DFT results

* Cl-terminated Si(100)-(2×1) (one Cl per dimer atom), one impact of a neutral 50 eV Ar atom, incident at 75° from the normal, on a line that passes 0.97 Å from Cl 1.9 Å above the top and 0.70 Å from Cl 1.9 Å above the top, slab at 0 K, depths below the host's highest atom, negative above it: r2SCAN molecular dynamics (remark: one trajectory, not a mean) gain in potential energy (at 0.8 fs) -0.02 eV, gain in potential energy (at 5 fs) 0.00 eV, gain in potential energy (at 9.2 fs) 0.02 eV, gain in potential energy (at 13.4 fs) 0.04 eV, gain in potential energy (at 17.6 fs) 0.03 eV, gain in potential energy (at 21.7 fs) 0.05 eV